When Ag2ZnGeTe4 in I-4 is calculated with r2SCAN+rVV10, the magnetic moment per atom is 0.0 Bohr magnetons per atom.

When NaGa2PSe2(001) in I-4m2 is calculated with r2SCAN+rVV10, the ionisation energy is 3.1 eV.

When HfZr4TiSi4(111) in P4/m is calculated with r²SCAN, the vacuum work function is 4.1 eV.

When MoGa15Ge4Sb8Te4(-111) in P1 is calculated with r2SCAN+rVV10, the γ_surf is 0.8 J/m^2.

We ran r²SCAN on V4W5Mo2 in C2/m and found that its ρ_calc is 13.33 g/cm3, its signed distance to the hull of all other phases (positive above) is 36 meV per atom, its E_coh is 6.42 eV per atom and its DOS at the Fermi level is 0.59 per eV per atom.

We ran the study of doping limits (r2SCAN+rVV10, against HSE06's band edges) on MgZn4Se5 in I-4 and found that its p-type pinning energy relative to the VBM is -0.29 eV, its n-type doping limit (E_CBM − EF) is 0.02 eV and its higher of the two doping limits, each measured into the gap from its band edge is 0.02 eV.

When an interstitial Ga atom in Lu2Mo4O15 in P21/c is calculated with the study of a defect (r2SCAN, against HSE06's band edges), the E_f(defect) at EF = (EV + EC)/2 for the most favorable chemical potentials is 1.36 eV and the energy to form the interstitial from its elemental reservoir at a mid-gap Fermi level is -1.49 eV.

When Ag3HfTe4 in P-43m is calculated with r²SCAN, the bulk modulus B is 15 GPa.

When Na2Pt2As(11-1) in C2/c is calculated with RPBE (remark: relaxed again to a volume 8% larger than its try's), the RPBE ΔE_ads(*H) is -0.27 eV, the RPBE ΔE_ads(*O) is 0.49 eV and the ΔE_H* − ΔE_O* (RPBE) is -0.77 eV.

When a neutral Sr vacancy in SrAuIn3 in I4mm (Sr-rich) is calculated with r²SCAN, the defect formation energy is 3.1 eV.

We ran r²SCAN on RhIr2 in Immm and found that its rms Fermi velocity is 6.46 10⁵ m/s, its plasma frequency for light polarized along a is 9.12 eV, its b-axis plasma frequency is 7.98 eV and its c-axis plasma frequency is 8.49 eV.

We ran r²SCAN on Ag5Au3S4(001) in P1 and found that its γ_surf is 0.2 J/m^2.

We ran r2SCAN+rVV10 on L21 Ru2NbAl(331) and found that its γ_surf is 3.4 J/m^2.

When Ag2SiO3 in P212121 is calculated with r2SCANh, the magnetic moment per atom is 0.0 Bohr magnetons per atom.

We ran r2SCAN+U on Ni15CoSi8O32 in C2/m and found that its maximum local magnetic moment is 2.61 μB, its saturation magnetic polarisation Js is 0.02 T and its energy gain of the FM state over the most stable alternative spin configuration is -2 meV per magnetic atom.

When Mg2Al2Te2S3 in P-3m1 is calculated with HSE, the theoretical minimum direct band gap is 3.65 eV and the theoretical Eg^SOC is 2.69 eV.

When GdDyC4 in Cmmm is calculated with GGA-PBEsol, the formation enthalpy is -0.2 eV per atom.

We ran r2SCAN+rVV10 on Bi2TeS5 in P21/m and found that its magnetic moment per atom is 0.0 Bohr magnetons per atom.

We ran r²SCAN on TiVO3 in R-3 and found that its bulk modulus B is 205 GPa.

When Sc3AuN in Imma is calculated with r²SCAN, the ρ_calc is 6.82 g/cm3, the signed distance to the hull of all other phases (positive above) is -30 meV per atom, the E_coh is 5.38 eV per atom and the DOS at the Fermi level is 0.73 per eV per atom.

When IrF3(01-12) in R-3c is calculated with band alignment in G0W0 (on r2SCAN's bands) (remark: about 0.4 eV less on a face of like energy), the ionisation potential of the most stable crystal face from one-shot GW is 8.71 eV and the electron affinity from one-shot GW is 5.20 eV.

When CaPtTeO6 in P312 is calculated with r²SCAN, the magnetic moment per atom is 0.0 Bohr magnetons per atom.

When Nb4Pt in C2/m is calculated with r²SCAN, the ρ_calc is 10.92 g/cm3, the signed distance to the hull of all other phases (positive above) is 127 meV per atom, the E_coh is 6.52 eV per atom and the DOS at the Fermi level is 0.76 per eV per atom.

We ran r2SCAN+rVV10 on Ag2HgSiTe2S2 in C2 and found that its volume per atom is 26 Å³ per atom.